Relaxed structures from a DFT study of a vacancy of Si next to interstitial F in SiC (P63mc)

They can include metastable forms and reference structures, such as a clean host or a free molecule. Learned potentials proposed many of the starting structures, and made any amorphous part.

A periodic cell (C200FSi199, net moment 1 μB), relaxed in r2SCAN:
400
Lattice="15.3894 0 0 -7.6947 13.3276 0 0 0 20.1543" pbc="T T T"
Si 0.001 0.002 -0.001
Si 6.153 0.002 -0.001
Si 9.233 0.001 0
Si 12.311 0.001 0
Si 10.772 2.667 -0.002
Si 3.077 5.328 0
Si 1.538 7.996 0
Si 4.616 7.996 0
Si -0.001 10.663 0
Si 3.077 10.662 0
Si 6.155 10.663 0
C 1.312 2.793 1.784
C 4.843 2.793 1.784
C -4.617 13.075 1.783
C 6.159 -0.001 1.892
C 9.235 -0.001 1.89
C 12.309 -0.001 1.89
C 15.385 -0.001 1.892
C 7.719 2.666 1.888
C 10.772 2.667 1.888
C 13.825 2.666 1.888
C 3.077 5.332 1.892
C 9.235 5.333 1.887
C 12.309 5.333 1.887
C -0.013 5.35 1.888
C 6.167 5.35 1.888
C -4.617 7.996 1.887
C -1.541 7.997 1.887
C 1.539 7.999 1.89
C 4.616 7.999 1.89
C 7.695 7.997 1.887
C -3.068 10.645 1.888
C 9.223 10.645 1.888
C 0.002 10.662 1.89
C 3.077 10.662 1.89
C 6.153 10.662 1.89
Si -0.021 1.773 2.52
Si 6.176 1.773 2.52
Si 9.243 1.777 2.519
Si 12.301 1.777 2.519
Si -1.543 4.444 2.516
Si 7.697 4.444 2.516
Si 10.772 4.443 2.517
Si 1.534 4.459 2.522
Si 4.621 4.459 2.522
Si -3.079 7.109 2.517
Si -0.004 7.116 2.519
Si 3.077 7.11 2.52
Si 6.159 7.116 2.519
Si 9.234 7.109 2.517
Si -4.617 9.772 2.517
Si -1.534 9.768 2.519
Si 1.54 9.774 2.52
Si 4.615 9.774 2.52
Si 7.689 9.768 2.519
Si -6.171 12.43 2.522
Si -3.064 12.43 2.522
Si 0.002 12.438 2.52
Si 3.077 12.438 2.52
Si 6.153 12.438 2.52
F 3.077 1.761 3.152
C 0 1.778 4.418
C 6.155 1.778 4.418
C 9.235 1.777 4.416
C 12.309 1.777 4.416
C -1.54 4.443 4.415
C 1.538 4.442 4.418
C 4.616 4.442 4.418
C 7.695 4.443 4.415
C 10.772 4.443 4.415
C -3.078 7.109 4.415
C -0.001 7.11 4.416
C 3.077 7.108 4.417
C 6.155 7.11 4.416
C 9.233 7.109 4.415
C -4.617 9.774 4.415
C -1.538 9.774 4.416
C 1.539 9.774 4.416
C 4.616 9.774 4.416
C 7.693 9.774 4.416
C -6.155 12.441 4.418
C -3.079 12.441 4.418
C -0.001 12.44 4.417
C 3.077 12.439 4.416
C 6.156 12.44 4.417
C 3.077 1.777 4.605
Si -0.001 0.001 5.042
Si 6.155 0.001 5.042
Si 9.234 0 5.039
Si 12.31 0 5.039
Si 7.698 2.667 5.038
Si 10.772 2.666 5.039
Si 13.846 2.667 5.038
Si -3.079 5.332 5.038
Si -0.004 5.334 5.038
Si 3.077 5.331 5.042
Si 6.159 5.334 5.038
Si 9.234 5.332 5.038
Si -4.617 7.997 5.038
Si -1.54 7.997 5.039
Si 1.538 7.997 5.039
Si 4.616 7.997 5.039
Si 7.695 7.997 5.039
Si -3.078 10.659 5.038
Si 0 10.662 5.04
Si 3.077 10.662 5.039
Si 6.155 10.662 5.039
Si 9.232 10.659 5.038
Si 1.501 2.687 5.084
Si 4.654 2.687 5.085
Si -4.617 13.285 5.087
C 0 0.001 6.932
C 6.155 0.001 6.932
C 9.233 0 6.929
C 12.311 0 6.929
C -1.54 2.667 6.93
C 7.695 2.667 6.93
C 10.772 2.666 6.929
C -3.079 5.332 6.928
C -0.002 5.332 6.93
C 3.077 5.331 6.932
C 6.156 5.332 6.93
C 9.233 5.332 6.928
C -4.617 7.997 6.928
C -1.54 7.997 6.929
C 1.538 7.997 6.929
C 4.616 7.997 6.929
C 7.694 7.997 6.929
C -6.156 10.662 6.93
C -3.079 10.662 6.93
C 0 10.663 6.929
C 3.077 10.663 6.929
C 6.155 10.663 6.929
C 1.531 2.67 6.959
C 4.624 2.67 6.959
C -4.617 13.319 6.96
Si 1.534 0.887 7.573
Si 4.621 0.887 7.573
Si 7.696 0.889 7.561
Si 10.772 0.889 7.559
Si 13.848 0.889 7.561
Si -0.009 3.559 7.574
Si 3.077 3.559 7.573
Si 6.164 3.559 7.574
Si 9.234 3.555 7.559
Si 12.31 3.555 7.559
Si -1.541 6.221 7.559
Si 1.537 6.221 7.561
Si 4.617 6.221 7.561
Si 7.695 6.221 7.559
Si 10.772 6.22 7.558
Si -3.078 8.884 7.559
Si -0.001 8.886 7.559
Si 3.077 8.886 7.559
Si 6.155 8.886 7.559
Si 9.233 8.884 7.559
Si -4.617 11.541 7.574
Si -1.539 11.55 7.561
Si 7.694 11.55 7.561
Si 1.539 11.551 7.559
Si 4.616 11.551 7.559
C 1.537 0.888 9.464
C 4.617 0.888 9.464
C 7.695 0.889 9.456
C 10.772 0.889 9.454
C 13.85 0.889 9.456
C -0.004 3.557 9.463
C 3.077 3.556 9.463
C 6.159 3.557 9.463
C 9.234 3.555 9.455
C 12.31 3.555 9.455
C -1.54 6.22 9.455
C 1.538 6.22 9.456
C 4.617 6.22 9.456
C 7.695 6.22 9.455
C 10.772 6.22 9.454
C -3.078 8.885 9.455
C -0.001 8.886 9.454
C 3.077 8.886 9.454
C 6.155 8.886 9.454
C 9.233 8.885 9.455
C -4.617 11.547 9.464
C -1.54 11.551 9.456
C 1.539 11.551 9.454
C 4.616 11.551 9.454
C 7.694 11.551 9.456
Si 6.157 -0.001 10.081
Si 9.234 0 10.078
Si 12.31 0 10.078
Si 15.387 -0.001 10.081
Si 1.537 2.667 10.083
Si 4.618 2.667 10.083
Si 7.697 2.666 10.081
Si 10.772 2.666 10.077
Si 13.847 2.666 10.081
Si -3.079 5.332 10.077
Si -0.002 5.334 10.081
Si 3.077 5.334 10.081
Si 6.157 5.334 10.081
Si 9.234 5.332 10.077
Si -4.617 7.997 10.077
Si -1.539 7.997 10.077
Si 1.538 7.998 10.078
Si 4.616 7.998 10.078
Si 7.694 7.997 10.077
Si -3.077 10.66 10.081
Si 0 10.662 10.078
Si 3.077 10.663 10.078
Si 6.155 10.662 10.078
Si 9.232 10.66 10.081
Si -4.617 13.326 10.083
C 3.077 0 11.969
C 6.156 0 11.968
C 9.234 0 11.966
C 12.31 0 11.966
C 15.388 0 11.968
C 1.538 2.666 11.969
C 4.617 2.666 11.969
C 7.696 2.666 11.968
C 10.772 2.666 11.966
C 13.849 2.666 11.968
C -3.079 5.332 11.966
C -0.001 5.333 11.968
C 3.077 5.333 11.968
C 6.156 5.333 11.968
C 9.233 5.332 11.966
C -4.617 7.997 11.966
C -1.539 7.997 11.966
C 1.539 7.998 11.966
C 4.616 7.998 11.966
C 7.694 7.997 11.966
C -3.077 10.662 11.968
C 0 10.662 11.966
C 3.077 10.662 11.967
C 6.155 10.662 11.966
C 9.232 10.662 11.968
Si -0.002 1.777 12.598
Si 3.077 1.778 12.598
Si 6.156 1.777 12.598
Si 9.234 1.777 12.597
Si 12.31 1.777 12.597
Si -1.54 4.443 12.597
Si 1.538 4.444 12.598
Si 4.616 4.444 12.598
Si 7.695 4.443 12.597
Si 10.772 4.443 12.596
Si -3.078 7.109 12.596
Si 0 7.11 12.597
Si 3.077 7.11 12.598
Si 6.155 7.11 12.597
Si 9.233 7.109 12.596
Si -4.617 9.773 12.597
Si -1.538 9.773 12.597
Si 1.539 9.774 12.597
Si 4.616 9.774 12.597
Si 7.693 9.773 12.597
Si -6.157 12.439 12.598
Si -3.077 12.439 12.598
Si 0.001 12.439 12.598
Si 3.077 12.439 12.597
Si 6.154 12.439 12.598
C -0.002 1.777 14.491
C 3.077 1.778 14.49
C 6.156 1.777 14.491
C 9.234 1.776 14.49
C 12.31 1.776 14.49
C -1.54 4.443 14.491
C 1.538 4.444 14.491
C 4.616 4.444 14.491
C 7.694 4.443 14.491
C 10.772 4.443 14.491
C -3.078 7.109 14.491
C 0 7.11 14.491
C 3.077 7.11 14.492
C 6.155 7.11 14.491
C 9.233 7.109 14.491
C -4.617 9.774 14.491
C -1.538 9.774 14.491
C 1.539 9.774 14.493
C 4.616 9.774 14.493
C 7.692 9.773 14.491
C -6.157 12.439 14.491
C -3.077 12.439 14.491
C 0.001 12.439 14.492
C 3.077 12.439 14.493
C 6.154 12.439 14.492
Si 3.077 0 15.112
Si 6.156 0 15.113
Si 9.234 0 15.116
Si 12.31 0 15.116
Si 15.388 0 15.113
Si 1.538 2.666 15.112
Si 4.617 2.666 15.112
Si 7.696 2.665 15.112
Si 10.772 2.665 15.114
Si 13.848 2.665 15.112
Si -3.079 5.332 15.114
Si -0.001 5.334 15.112
Si 3.077 5.333 15.114
Si 6.155 5.334 15.112
Si 9.233 5.332 15.114
Si -4.617 7.997 15.114
Si -1.539 7.997 15.115
Si 1.538 7.997 15.116
Si 4.616 7.998 15.116
Si 7.694 7.997 15.115
Si -3.077 10.661 15.112
Si 0 10.662 15.116
Si 3.077 10.662 15.116
Si 6.155 10.662 15.116
Si 9.231 10.661 15.112
C 3.077 -0.001 16.998
C 6.157 0 17.001
C 9.233 0 17.005
C 12.311 0 17.005
C 15.387 0 17.001
C 1.537 2.667 16.998
C 4.618 2.667 16.998
C 7.698 2.664 16.998
C 10.772 2.665 17.003
C 13.846 2.664 16.998
C -3.079 5.332 17.002
C -0.001 5.335 16.998
C 3.077 5.333 17.002
C 6.156 5.335 16.998
C 9.233 5.332 17.002
C -4.617 7.997 17.002
C -1.539 7.997 17.003
C 1.539 7.997 17.005
C 4.616 7.997 17.005
C 7.694 7.997 17.003
C -3.075 10.66 16.998
C 0 10.662 17.005
C 3.077 10.662 17.005
C 6.155 10.662 17.005
C 9.23 10.66 16.998
Si 1.537 0.888 17.626
Si 4.618 0.888 17.626
Si 7.694 0.889 17.634
Si 10.772 0.889 17.635
Si 13.85 0.889 17.634
Si -0.007 3.558 17.621
Si 3.077 3.555 17.627
Si 6.162 3.558 17.621
Si 9.234 3.555 17.633
Si 12.31 3.555 17.633
Si -1.54 6.221 17.633
Si 1.538 6.22 17.634
Si 4.617 6.22 17.634
Si 7.695 6.221 17.633
Si 10.772 6.22 17.633
Si -3.078 8.885 17.633
Si -0.001 8.885 17.635
Si 3.077 8.885 17.636
Si 6.155 8.885 17.635
Si 9.233 8.885 17.633
Si -4.617 11.544 17.621
Si -1.539 11.551 17.634
Si 1.539 11.551 17.636
Si 4.616 11.551 17.636
Si 7.694 11.551 17.634
C 1.537 0.888 19.518
C 4.618 0.888 19.518
C 7.694 0.889 19.53
C 10.772 0.889 19.531
C 13.85 0.889 19.53
C -0.015 3.562 19.506
C 3.077 3.555 19.52
C 6.169 3.562 19.506
C 9.235 3.555 19.528
C 12.309 3.555 19.527
C -1.541 6.222 19.528
C 1.539 6.219 19.531
C 4.616 6.219 19.531
C 7.696 6.222 19.528
C 10.772 6.22 19.529
C -3.078 8.884 19.528
C 0 8.885 19.531
C 3.077 8.885 19.531
C 6.155 8.885 19.531
C 9.233 8.884 19.528
C -4.617 11.537 19.507
C -1.54 11.552 19.53
C 1.538 11.551 19.531
C 4.616 11.551 19.531
C 7.694 11.551 19.53
Si 3.077 0 20.119
Si 1.535 2.667 20.122
Si 4.62 2.667 20.122
Si 7.697 2.668 20.151
Si 13.847 2.668 20.151
Si -3.079 5.332 20.151
Si -0.003 5.332 20.151
Si 6.158 5.332 20.151
Si 9.234 5.332 20.151
Si -4.617 7.997 20.151
Si -1.54 7.997 20.152
Si 7.695 7.997 20.152
Si -6.156 10.661 20.151
Si -3.079 10.661 20.151

A periodic cell (C200FSi199, charge -1, net moment 2 μB), relaxed in r2SCAN:
400
Lattice="15.3894 0 0 -7.6947 13.3276 0 0 0 20.1543" pbc="T T T"
Si 0.005 0.001 0.005
Si 6.15 0 0.005
Si 9.231 0.001 0.002
Si 12.313 0.001 0.002
Si -1.536 2.667 0.004
Si 1.539 2.673 0.015
Si 4.615 2.673 0.014
Si 7.69 2.667 0.004
Si 10.772 2.665 0.001
Si -3.077 5.327 -0.001
Si 0 5.327 0.005
Si 3.077 5.327 0.009
Si 6.155 5.327 0.005
Si 9.232 5.327 -0.001
Si -1.538 7.99 -0.001
Si 1.538 7.994 0.003
Si 4.616 7.994 0.003
Si 7.693 7.991 -0.001
Si -0.001 10.661 0.001
Si 3.077 10.662 0.001
Si 6.156 10.661 0.001
C 1.346 2.795 1.823
C 4.81 2.796 1.822
C -4.617 13.119 1.813
C 9.234 -0.001 1.89
C 12.31 -0.001 1.89
C 7.714 2.661 1.891
C 10.772 2.665 1.889
C 13.83 2.661 1.891
C 3.077 5.345 1.894
C 9.233 5.329 1.888
C 12.311 5.329 1.888
C -0.009 5.358 1.892
C 6.164 5.358 1.892
C -1.54 7.995 1.887
C 1.538 8.004 1.891
C 4.617 8.004 1.891
C 7.695 7.995 1.887
C 10.772 7.987 1.886
C -3.069 10.627 1.881
C 9.225 10.627 1.881
C -0.001 10.663 1.89
C 3.077 10.665 1.89
C 6.155 10.663 1.89
C -7.691 13.326 1.892
C -1.544 13.326 1.892
F 3.08 1.152 2.286
Si 0.009 1.788 2.525
Si 6.146 1.788 2.525
Si 9.237 1.779 2.52
Si 12.307 1.779 2.52
Si -1.533 4.442 2.516
Si 1.541 4.448 2.525
Si 4.613 4.449 2.526
Si 7.688 4.442 2.516
Si 10.772 4.441 2.517
Si -3.077 7.103 2.517
Si -0.003 7.114 2.519
Si 3.077 7.111 2.52
Si 6.158 7.115 2.519
Si 9.231 7.103 2.517
Si -4.617 9.759 2.517
Si -1.534 9.76 2.518
Si 1.539 9.776 2.52
Si 4.616 9.776 2.52
Si 7.689 9.761 2.518
Si -6.189 12.387 2.521
Si -3.046 12.386 2.521
Si -0.002 12.443 2.52
Si 3.077 12.44 2.52
Si 6.157 12.443 2.52
C -0.005 1.781 4.42
C 6.159 1.781 4.419
C 9.235 1.779 4.417
C 12.309 1.779 4.417
C -1.539 4.445 4.416
C 7.694 4.445 4.416
C 10.772 4.444 4.415
C 1.535 4.457 4.421
C 4.62 4.457 4.421
C -3.078 7.109 4.415
C -0.002 7.115 4.417
C 3.077 7.115 4.418
C 6.157 7.115 4.417
C 9.233 7.109 4.415
C -4.617 9.772 4.414
C -1.54 9.775 4.415
C 1.538 9.778 4.416
C 4.616 9.778 4.416
C 7.695 9.775 4.415
C -6.156 12.438 4.411
C -3.079 12.438 4.411
C -0.001 12.442 4.416
C 3.077 12.441 4.416
C 6.156 12.442 4.416
C 3.077 1.794 4.66
Si 0.003 0.008 5.035
Si 3.077 0.013 5.039
Si 6.152 0.008 5.035
Si 9.232 0.003 5.037
Si 12.312 0.003 5.037
Si -1.537 2.667 5.037
Si 1.54 2.675 5.033
Si 4.615 2.675 5.033
Si 7.692 2.667 5.037
Si 10.772 2.666 5.038
Si -3.077 5.331 5.036
Si 0.001 5.335 5.038
Si 3.077 5.332 5.038
Si 6.153 5.335 5.038
Si 9.231 5.331 5.036
Si -4.617 7.996 5.037
Si -1.539 7.999 5.038
Si 1.538 7.999 5.038
Si 4.616 7.999 5.038
Si 7.694 7.999 5.038
Si -6.155 10.665 5.038
Si -3.08 10.665 5.038
Si -0.001 10.666 5.037
Si 3.077 10.665 5.038
Si 6.156 10.666 5.037
C 0.001 0.002 6.928
C 6.154 0.002 6.928
C 9.233 0.002 6.929
C 12.311 0.002 6.929
C -1.542 2.669 6.931
C 1.522 2.678 6.947
C 4.632 2.678 6.947
C 7.697 2.669 6.93
C 10.772 2.668 6.929
C -3.079 5.333 6.928
C -0.004 5.336 6.931
C 3.077 5.335 6.931
C 6.159 5.336 6.931
C 9.234 5.333 6.928
C -4.617 7.998 6.928
C -1.541 7.999 6.929
C 1.538 7.999 6.929
C 4.617 7.999 6.929
C 7.695 7.999 6.929
C -6.156 10.662 6.929
C -3.079 10.662 6.929
C -0.001 10.664 6.928
C 3.077 10.664 6.929
C 6.156 10.664 6.928
C -4.617 13.314 6.945
Si 1.541 0.896 7.556
Si 4.614 0.896 7.556
Si 7.692 0.892 7.556
Si 10.772 0.891 7.557
Si 13.852 0.892 7.556
Si -0.005 3.559 7.566
Si 3.077 3.553 7.556
Si 6.16 3.559 7.566
Si 9.233 3.555 7.558
Si 12.311 3.555 7.558
Si -1.54 6.222 7.558
Si 1.538 6.22 7.558
Si 4.616 6.22 7.558
Si 7.694 6.222 7.558
Si 10.772 6.22 7.557
Si -3.078 8.887 7.557
Si -0.001 8.887 7.557
Si 3.077 8.886 7.557
Si 6.156 8.887 7.557
Si 9.233 8.887 7.557
Si -4.617 11.549 7.565
Si -1.541 11.554 7.556
Si 1.538 11.553 7.557
Si 4.617 11.553 7.557
Si 7.696 11.554 7.556
C 1.538 0.89 9.456
C 4.617 0.89 9.456
C 7.694 0.89 9.454
C 10.772 0.89 9.454
C 13.85 0.89 9.454
C -0.006 3.559 9.463
C 3.077 3.557 9.457
C 6.16 3.559 9.463
C 9.234 3.556 9.455
C 12.31 3.556 9.455
C -1.541 6.222 9.455
C 1.538 6.221 9.456
C 4.617 6.221 9.456
C 7.695 6.222 9.455
C 10.772 6.221 9.454
C -3.079 8.886 9.454
C -0.001 8.887 9.454
C 3.077 8.887 9.454
C 6.156 8.887 9.454
C 9.233 8.886 9.454
C -4.617 11.547 9.461
C -1.54 11.552 9.454
C 1.538 11.552 9.454
C 4.616 11.552 9.454
C 7.695 11.552 9.454
Si 0.001 0.002 10.076
Si 3.077 0.001 10.076
Si 6.154 0.002 10.076
Si 9.232 0.001 10.076
Si 12.312 0.001 10.076
Si -1.541 2.668 10.079
Si 1.538 2.668 10.076
Si 4.617 2.668 10.076
Si 7.695 2.668 10.079
Si 10.772 2.667 10.076
Si -3.079 5.332 10.076
Si -0.002 5.333 10.079
Si 3.077 5.332 10.076
Si 6.157 5.333 10.079
Si 9.233 5.332 10.076
Si -4.617 7.997 10.076
Si -1.54 7.998 10.076
Si 1.538 7.997 10.076
Si 4.616 7.997 10.076
Si 7.695 7.998 10.076
Si -6.156 10.662 10.078
Si -3.078 10.662 10.078
Si -0.001 10.664 10.076
Si 3.077 10.663 10.076
Si 6.156 10.664 10.076
C -0.001 0 11.966
C 3.077 0 11.967
C 6.156 0 11.966
C 9.233 0 11.966
C 12.311 0 11.966
C 1.538 2.666 11.967
C 4.617 2.666 11.967
C 7.695 2.665 11.968
C 10.772 2.666 11.966
C 13.849 2.665 11.968
C -3.079 5.331 11.966
C -0.001 5.333 11.968
C 3.077 5.332 11.967
C 6.155 5.333 11.968
C 9.233 5.331 11.966
C -4.617 7.997 11.965
C -1.539 7.997 11.966
C 1.539 7.998 11.966
C 4.616 7.998 11.966
C 7.694 7.997 11.965
C -3.077 10.662 11.967
C 0 10.663 11.966
C 3.077 10.663 11.966
C 6.155 10.663 11.966
C 9.232 10.662 11.967
Si 0 1.777 12.597
Si 3.077 1.778 12.597
Si 6.155 1.777 12.597
Si 9.234 1.777 12.597
Si 12.31 1.777 12.597
Si -1.539 4.443 12.597
Si 1.539 4.443 12.597
Si 4.616 4.443 12.597
Si 7.694 4.443 12.597
Si 10.772 4.442 12.596
Si -3.078 7.108 12.596
Si 0 7.109 12.597
Si 3.077 7.109 12.597
Si 6.155 7.109 12.597
Si 9.233 7.108 12.596
Si -4.617 9.774 12.595
Si -1.538 9.774 12.596
Si 1.539 9.774 12.597
Si 4.616 9.774 12.597
Si 7.693 9.774 12.596
Si -6.156 12.44 12.596
Si -3.078 12.44 12.596
Si -0.001 12.44 12.597
Si 3.077 12.44 12.597
Si 6.155 12.44 12.597
C -0.001 1.776 14.492
C 3.077 1.776 14.492
C 6.155 1.776 14.492
C 9.234 1.776 14.491
C 12.31 1.776 14.491
C -1.539 4.442 14.491
C 1.539 4.442 14.492
C 4.616 4.442 14.492
C 7.694 4.442 14.491
C 10.772 4.442 14.491
C -3.078 7.107 14.491
C 0 7.109 14.49
C 3.077 7.108 14.492
C 6.154 7.109 14.49
C 9.232 7.107 14.491
C -4.617 9.772 14.49
C -1.537 9.772 14.49
C 1.539 9.774 14.492
C 4.616 9.774 14.492
C 7.692 9.772 14.49
C -6.157 12.438 14.491
C -3.078 12.438 14.491
C 0 12.439 14.492
C 3.077 12.439 14.493
C 6.155 12.439 14.492
Si 0 0 15.116
Si 3.077 0 15.116
Si 6.155 0 15.116
Si 9.233 0 15.117
Si 12.311 0 15.117
Si 1.539 2.665 15.117
Si 4.616 2.665 15.117
Si 7.695 2.664 15.114
Si 10.772 2.664 15.116
Si 13.849 2.664 15.114
Si -3.078 5.33 15.115
Si 0 5.332 15.114
Si 3.077 5.331 15.117
Si 6.154 5.332 15.114
Si 9.233 5.33 15.115
Si -4.617 7.995 15.114
Si -1.538 7.996 15.114
Si 1.539 7.996 15.117
Si 4.616 7.996 15.117
Si 7.693 7.996 15.114
Si -3.076 10.66 15.111
Si 0 10.662 15.116
Si 3.077 10.662 15.117
Si 6.155 10.662 15.116
Si 9.231 10.66 15.111
C 0 -0.001 17.004
C 6.155 -0.001 17.004
C 9.233 -0.001 17.005
C 12.311 -0.001 17.005
C 1.538 2.666 17.002
C 4.617 2.666 17.002
C 7.696 2.663 16.999
C 10.772 2.664 17.003
C 13.848 2.663 16.999
C -3.078 5.329 17.002
C 0 5.333 16.998
C 3.077 5.331 17.004
C 6.155 5.333 16.998
C 9.233 5.329 17.002
C -1.538 7.994 17.002
C 1.539 7.996 17.005
C 4.616 7.996 17.005
C 7.693 7.994 17.002
C 10.772 7.993 17.001
C -3.075 10.656 16.996
C 0 10.661 17.004
C 3.077 10.662 17.005
C 6.155 10.661 17.004
C 9.229 10.656 16.996
C -4.617 13.324 17.004
Si 1.538 0.891 17.638
Si 4.617 0.891 17.638
Si 7.693 0.889 17.638
Si 10.772 0.888 17.637
Si 13.851 0.889 17.638
Si -0.005 3.556 17.631
Si 3.077 3.554 17.642
Si 6.159 3.556 17.631
Si 9.233 3.552 17.636
Si 12.312 3.552 17.636
Si -1.538 6.217 17.635
Si 1.539 6.218 17.638
Si 4.616 6.218 17.638
Si 7.693 6.217 17.635
Si 10.772 6.216 17.634
Si -3.077 8.88 17.631
Si 0 8.884 17.636
Si 3.077 8.884 17.638
Si 6.155 8.884 17.636
Si 9.232 8.88 17.631
Si -4.617 11.537 17.619
Si -1.54 11.55 17.635
Si 7.695 11.55 17.635
Si 1.538 11.55 17.637
Si 4.616 11.55 17.637
C 1.543 0.886 19.533
C 4.612 0.886 19.533
C 7.692 0.887 19.532
C 10.772 0.887 19.531
C 13.853 0.887 19.532
C -0.009 3.558 19.509
C 3.077 3.555 19.53
C 6.164 3.558 19.509
C 9.234 3.551 19.529
C 12.31 3.551 19.529
C -1.54 6.217 19.528
C 1.538 6.219 19.532
C 4.616 6.219 19.532
C 7.694 6.217 19.528
C 10.772 6.215 19.528
C -3.077 8.875 19.525
C -0.001 8.884 19.531
C 3.077 8.885 19.532
C 6.155 8.884 19.531
C 9.232 8.875 19.525
C -4.617 11.516 19.503
C -1.541 11.548 19.53
C 7.696 11.548 19.53
C 1.538 11.55 19.531
C 4.617 11.55 19.531
Si -3.076 10.647 20.147
Si 9.23 10.647 20.147
Si -4.617 13.289 20.097
Si 10.772 7.989 20.151
